First-principles data

compound & symmetry & system & method & result \\
\hline
Ba(OH)2·H2O & Pm & - & r2SCAN+rVV10, Reuss's bound at 300 K & bulk modulus (Reuss bound) at 300 K calculated with r²SCAN 37 GPa \\
RaVO3 & P63/mmc & - & r2SCAN+U & largest atom-resolved magnetic moment 0.55 μB; spontaneous magnetization 0.00 T; ferromagnetic stabilization energy relative to the lowest competing magnetic order -85 meV per magnetic atom \\
cubic Ba2EuAsO6 & Fm-3m, No. 225 & - & r2SCAN meta-GGA & average volume per atom 14.2 Å³ per atom \\
trigonal TbErCl6 & P-3, No. 147 & - & r2SCAN meta-GGA & mass per unit volume 4.63 g/cm3; energy above the lowest-energy combination of other phases 29 meV/atom \\
tetragonal TiTaAl6 & P4/mmm, No. 123 & - & DFT (PBE) & mass per unit volume 5.09 g/cm3; energy above the lowest-energy combination of other phases -4 meV/atom; E_coh 4.61 eV atom⁻¹; density of states at the Fermi level 0.27 per eV per atom \\
Sr3Ga2P4 & C2/c & gap: HSE06, wavelength: 589, thickness: 500 & r2SCAN+rVV10 with independent particles and HSE06's gap & α(589 nm) 0.45 per μm; photovoltaic efficiency limit for an absorber thickness of 500 nm 15.5 %; high-frequency dielectric constant ε_∞ in the independent-particle approximation 8.24 \\
orthorhombic Y2Ni2Sn & Immm, No. 71 & - & DFT (PBE) & average volume per atom 20.2 Å³ per atom \\
tetragonal RaBaHf2O6 & P4/mmm, No. 123 & - & DD-r2SCANH with spin-orbit coupling & computed bandgap 6.05 eV \\
LuFe4Hf3O12 & Pc & - & r2SCAN+U & ΔH_f -2.86 eV atom⁻¹ \\
rhombohedral Ni2AlSbO6 & R3, No. 146 & - & r2SCAN+U & mass per unit volume 6.03 g/cm3; energy above the lowest-energy combination of other phases 34 meV/atom \\
Pt2InSbS2 & P21 & - & r2SCAN meta-GGA & average volume per atom 19.5 Å³ per atom \\
monoclinic Hg3O2 & P21/c, No. 14 & - & r2SCAN+rVV10 & average volume per atom 18.3 Å³ per atom \\
orthorhombic YSiB2 & Pbam, No. 55 & - & r2SCAN meta-GGA & mass per unit volume 4.05 g/cm3; E_coh 5.74 eV atom⁻¹; density of states at the Fermi level 0.237 per eV per atom \\
rhombohedral Ca2Zn2P2Te & R3m, No. 160 & - & r2SCAN+rVV10 & ΔH_f -0.96 eV atom⁻¹ \\
rhombohedral BiCu3S3 & R3c, No. 161 & - & r2SCAN meta-GGA & bulk elastic modulus 42 GPa \\
tetragonal ZnCo4O5 & I-4, No. 82 & - & r2SCAN+U & average volume per atom 11.9 Å³ per atom \\
tetragonal Tl2PbBr4 & I-42d, No. 122 & - & DFT (PBEsol) & average volume per atom 30.7 Å³ per atom \\
monoclinic Tl2PbZrSe4 & C2/c, No. 15 & - & r2SCAN+rVV10 & bulk elastic modulus 44 GPa \\
RbAgF3 & I4/mcm & - & r2SCAN meta-GGA & G 17 GPa; elastic modulus (E) 46 GPa \\
rhombohedral NiCoO2 & R-3m, No. 166 & - & HSE06 hybrid DFT & computed E_g (direct) 4.36 eV \\
rhombohedral Y2Au4ZnIn & R-3m, No. 166 & - & r2SCAN meta-GGA & net magnetic moment μ 0.00 Bohr magnetons per atom \\
monoclinic Li2CrVO4 & C2/m, No. 12 & start: r²SCAN & spin-polarised G₀W₀@r2SCAN (with PBE+U's spin-orbit coupling added) & QP gap E_g (G0W0/r2SCAN, with spin-orbit interaction) 1.40 eV; splitting between majority- and minority-spin CBMs in r²SCAN-based G0W0 with spin-orbit interaction 0.79 eV; E(lowest empty d) − E_CBM (G₀W₀/r²SCAN + SOC) 0.00 eV \\
hexagonal CaAgSb & P63mc, No. 186 & - & the learned potential PET-MAD, at its own relaxed structure and not DFT's & V (MLIP-relaxed) 25.21 Å³ per atom; MLIP formation energy of the MLIP-relaxed structure -0.797 eV atom⁻¹; energy above hull (E_hull) from relaxation with only a machine learning interatomic potential 12 meV/atom \\
monoclinic Ba4Hg5O8I2 & C2/m, No. 12 & - & r2SCAN meta-GGA & computed bandgap 1.92 eV \\